First-principles data

Calculations on Mg on Al's site next to Zn on Al's site in wurtzite AlN (space group P63mc) (charge -1, spin 1/2, about Cs symmetry, nucleus: N with 3 Al at 1.85 to 1.88 Å and 1 Zn at 1.99 Å, 3.2 Å from the atom with the most spin, mean of 2 alike) with HSE06 yield a ¹⁴N principal hyperfine coupling constant (smallest in magnitude) of 0.41 MHz, a ¹⁴N HFC principal value A_ii (second largest in magnitude) of 0.47 MHz, a principal ¹⁴N hyperfine coupling constant of largest magnitude of 11.2 MHz and a core-polarization correction to the ¹⁴N Fermi-contact hyperfine coupling of -3.46 MHz.